DFT results

According to PET-OMat-S (machine-learned potential), Ni5Ag in #123 has a volume of 11.9 Å^3/atom.